* gas-phase reaction Rh(EtCp)(CO)2 → Rh(EtCp)(CO) + CO: a collision-limit estimate on r2SCAN-D4//PBE0-D3(BJ) (remark: not checked against measurements; the program warned about an electronic state; a ground state's spin is unsure) log10 of an upper bound on the high-pressure rate constant in s⁻¹ (200 °C) -9.3, log10 of an upper bound on the high-pressure rate constant in s⁻¹ (300 °C) -4.5, log10 of an upper bound on the high-pressure rate constant in s⁻¹ (400 °C) -1.1
* a-In–Ga–Zn–O with cation ratio In:Ga:Zn = 3:1:2, O atom (bonded to 1 In and 3 Zn; 3.39 Å from the defect) at interstitial H (charge +1; as a hydroxyl; nearest metals In at 2.5 Å, Zn at 2.5 Å, Zn at 2.5 Å, Ga at 2.7 Å and Ga at 3.0 Å): r2SCAN (remark: not checked against measurements; a learned potential made the glass; without the cell's charged background, about 0.2 eV higher per unit of positive charge; with the core hole its sign may differ) initial-state O 1s binding-energy shift (relative to its element's mean in the defect-free film) 0.03 eV, initial-state O 1s binding-energy shift (relative to the same atom without the defect) 0.16 eV
* amorphous Al2O3, one H2 molecule, at one cell's lowest site, centred 2.56 Å from the nearest atom of the undisturbed glass, closest contact H to O 2.28 Å, at rest: r2SCAN+rVV10 (remark: a learned potential made the glass) Bader charge of the molecule -0.02 e, bond length in the molecule 0.747 Å, largest displacement of an atom of the glass 0.07 Å, strain energy of the glass 0.02 eV
* B3Ru2 in P63/mmc, hexagonal, after r2SCAN structural relaxation: HSE06 product ρλ of resistivity and mean free path (constant mean free path, along a) 13.1 ×10⁻¹⁶ Ω m², product ρλ of resistivity and mean free path (constant mean free path, along c) 19.6 ×10⁻¹⁶ Ω m², product ρλ of resistivity and mean free path (constant mean free path, from the conductivity's mean over directions) 14.7 ×10⁻¹⁶ Ω m²
* fully strained Si0.75Ge0.25(001)-(2×1) on the Si lattice, Cl-covered, in-plane strain −1.0%, reaction SiH4(g) + Cl* → H* + SiH3Cl(g) (exchange with a surface group; the two bonds swap partners) at a surface Si atom, 2.36 nm² slab cell: ωB97M-V//r2SCAN+rVV10 (remark: not checked against measurements; includes a rearrangement after desorption; one random arrangement of the alloy) desorption energy of the gaseous product 0.11 eV
* N on O's site in amorphous InGaZnO4 of low density (5.53 g/cm³), at an O site originally bonded to Ga at 1.83 Å, Zn at 1.98 Å, In at 2.16 Å, Zn at 2.49 Å, Fermi level at the conduction band minimum, against ½N2 and ½O2: HSE06 (remark: a learned potential made the glass; not checked against measurements, and a related check on crystals missed; a single hole may be bound too weakly; one site in one model) formation energy (charge 0) 4.55 eV
* gaseous AlCl2(OH2), name: aquadichloroaluminium: ωB97M-V without VV10//ωB97X-D3(BJ) (remark: not checked against measurements) mean static electronic polarizability 10.6 Å³
* amorphous WO3, OH coverage 4.1 nm⁻² (native WOx model), reaction MoO2Br2 → MoO2Br* + Br*, lateral cell area: 1.46 nm²: optB88-vdW//r2SCAN+rVV10 (remark: not checked against measurements; a structure isn't fully relaxed; one patch of a glass that a learned potential made) reaction energy (from the separated reactants to the adsorbed products) -0.61 eV